SiF3–OSi(OH)2F + H3O⁺(aq) (Si–O acid hydrolysis, SiO2 cluster model), 3 additional explicit H₂O, etchant at 1 mol L⁻¹, associative reaction path by r2SCAN-D4/SMD//B3LYP-D4 (remark: this method missed its lab check; probably too high, as the hydronium must stay beside the bond) → G(TS4) − G(separated reactants) for Si-O cleavage at 25 °C 62.3 kJ/mol, G_rel of the product complex (25 °C, reference: infinitely separated reactants) 44.7 kJ/mol
aqueous Si(CH3)(NH2)2-NHSiH3 + HF + H3O⁺ reaction (Si–N cleavage, SiCN cluster model), associative mechanism, 3 additional explicit waters, preformed etchant complex at 1 mol/L by r2SCAN-D4/SMD//B3LYP-D4 (remark: this method missed its lab check; no saddle was found, so a constrained structure stands in for it) → G(TS4) − G(separated reactants) for Si-N cleavage at 25 °C -64.1 kJ/mol